r2SCAN+rVV10 run on Ta0.63Si0.24Ti0.13O2.31 glass (remark: a learned potential made the glass) finished: mean Born charge (O) = -2.30 e, mean Born charge (Si) = 3.89 e, mean Born charge (Ta) = 5.98 e, mean Born charge (Ti) = 4.81 e
r2SCAN+rVV10 run on Nb0.34Zr0.3Y0.2Sc0.16O1.99 glass (remark: a learned potential made the glass) finished: mean Born charge (Nb) = 5.68 e, mean Born charge (O) = -2.47 e, mean Born charge (Sc) = 3.83 e, mean Born charge (Y) = 4.13 e, mean Born charge (Zr) = 5.16 e
r2SCAN+rVV10 run on Si0.5Na0.35K0.15O1.25 glass (remark: a learned potential made the glass; the cells have voids) finished: mean Born charge (K) = 1.16 e, mean Born charge (Na) = 1.04 e, mean Born charge (O) = -1.59 e, mean Born charge (Si) = 2.91 e
r2SCAN+rVV10 run on silicon boron oxynitride glass (Si0.94B0.06O0.251N1.146) (remark: a learned potential made the glass) finished: mean Born charge (B) = 2.11 e, mean Born charge (N) = -2.37 e, mean Born charge (O) = -2.00 e, mean Born charge (Si) = 3.28 e
r2SCAN+rVV10 run on Zr0.5Ti0.42La0.08O1.96 glass (remark: a learned potential made the glass) finished: mean Born charge (La) = 4.54 e, mean Born charge (O) = -2.60 e, mean Born charge (Ti) = 4.97 e, mean Born charge (Zr) = 5.32 e
r2SCAN+rVV10 run on amorphous In75Si19Sn6 oxide (remark: a learned potential made the glass) finished: mean Born charge (In) = 3.28 e, mean Born charge (O) = -2.04 e, mean Born charge (Si) = 3.27 e, mean Born charge (Sn) = 3.96 e
r2SCAN+rVV10 run on Nb0.47Bi0.24La0.15Zn0.14O1.9 glass (remark: a learned potential made the glass) finished: mean Born charge (Bi) = 4.41 e, mean Born charge (La) = 4.49 e, mean Born charge (Nb) = 5.73 e, mean Born charge (O) = -2.51 e, mean Born charge (Zn) = 2.33 e
r2SCAN+rVV10 run on La0.53Te0.47O1.73 glass (remark: a learned potential made the glass) finished: mean Born charge (La) = 4.21 e, mean Born charge (O) = -2.24 e, mean Born charge (Te) = 3.53 e